- K2HfS3 (P6_3/mcm): r2SCAN+rVV10 density 3.83 g/cm³, E_coh 4.67 eV per atom
- ZnMnCl4 (P2/m): a test of r2SCAN+U+rVV10's magnetic order (no splitting calculated) mean altermagnetic spin-splitting energy calculated with the HSE06 hybrid functional 0.000 eV